{"compound": "lithium thiogallate (LiGaS2)", "space_group": "I-42d", "method": "DFT-PBEsol", "bulk modulus B [GPa]": 47}
{"compound": "Al5 Cu1 Ta2", "space_group": "P4/mmm", "method": "DFT-PBEsol", "bulk modulus B [GPa]": 141}